Calculated properties

iridium [Fm-3m, no. 225] by RPBE on rescaled r²SCAN geometries (remark: not checked against measurements) => bulk ballistic G/A along [100] (T = 300 K) 2.01 ×10¹⁵ S/m²
NbP [I41md] by RPBE on rescaled r²SCAN geometries (remark: not checked against measurements) => bulk ballistic G/A along [11-1] (T = 300 K) 0.0369 ×10¹⁵ S/m²
molybdenum phosphide [P-6m2, no. 187] by PBEsol + non-self-consistent spin-orbit coupling on rescaled r²SCAN geometries (remark: not checked against measurements) => bulk ballistic G/A along [0001] (T = 300 K) 0.757 ×10¹⁵ S/m²
palladium silicide [P-62m, no. 189] by RPBE on rescaled r²SCAN geometries (remark: not checked against measurements) => bulk ballistic G/A along [11-20] (T = 300 K) 0.359 ×10¹⁵ S/m²
cobalt [Fm-3m, no. 225] by DFT-PBEsol (remark: not checked against measurements) => bulk ballistic G/A along [100] (T = 300 K) 1.74 ×10¹⁵ S/m²
nickel monoaluminide [Pm-3m, no. 221] by PBEsol on rescaled r²SCAN geometries (remark: not checked against measurements) => bulk ballistic G/A along [1-10] (T = 300 K) 1.03 ×10¹⁵ S/m²
PtAl [P213] by PBEsol + non-self-consistent spin-orbit coupling on rescaled r²SCAN geometries (remark: not checked against measurements) => bulk ballistic G/A along [111] (T = 300 K) 0.202 ×10¹⁵ S/m²
Ru [P63/mmc] by DFT (r2SCAN) (remark: not checked against measurements) => bulk ballistic G/A along [0001] (T = 300 K) 1.68 ×10¹⁵ S/m²